r²SCAN run on TaFeP (Pnma) finished: magnetization M = 0.00 μ_B/atom
r2SCAN+rVV10 run on rhombohedral calcium monouranate finished: magnetization M = 0.00 μ_B/atom
r²SCAN run on tetragonal IrMnCa₂Si₂ (P-4m2, No. 115) finished: magnetization M = 0.47 μ_B/atom
GGA-PBEsol run on orthorhombic CoThGe₂ (Cmcm, No. 63) finished: magnetization M = 0.00 μ_B/atom
r²SCAN run on Ag2Au3S5 (C2/m) finished: magnetization M = 0.00 μ_B/atom
r²SCAN run on tetragonal Pt₂LaGe₂ (P4/nmm, No. 129) finished: magnetization M = 0.00 μ_B/atom
GGA-PBE run on tetragonal Ga₂CuNb (P4/mmm, No. 123) finished: magnetization M = 0.00 μ_B/atom
r²SCAN run on cubic MnNbSb (F-43m, No. 216) finished: magnetization M = 0.33 μ_B/atom
GGA-PBE run on BaRh (P63/mmc) finished: magnetization M = 0.00 μ_B/atom
r2SCAN+rVV10 run on monoclinic K₂Te₂S (Cc, No. 9) finished: magnetization M = 0.00 μ_B/atom
r2SCAN+rVV10 run on monoclinic Y₃Te₄F (C2/m, No. 12) finished: magnetization M = 0.00 μ_B/atom
r2SCAN+rVV10 run on cubic Pd₃NaH (Pm-3m, No. 221) finished: magnetization M = 0.00 μ_B/atom
r²SCAN run on cubic SnRb₂GeO₃ (P2₁3, No. 198) finished: magnetization M = 0.00 μ_B/atom
r²SCAN run on CaAl2ThO6 (P21/m) finished: magnetization M = 0.00 μ_B/atom
r²SCAN run on hexagonal InIrTh (P-62m, No. 189) finished: magnetization M = 0.00 μ_B/atom
rev-vdW-DF2 run on monoclinic HfCu₂Br₆ (C2/m, No. 12) finished: magnetization M = 0.00 μ_B/atom